First-principles data

formula; theory; result
film of CoSi₂ on InGaP₂(001); r²SCAN; interface energy 1.32 J/m²
I-42m Cu2ZnGeS4(001) on Fm-3m K2S(110), fit 2; r2SCAN+rVV10 with HSE06 band edges; "valence offset (film less substrate) 0.535 eV; conduction offset (film less substrate) -1.16 eV"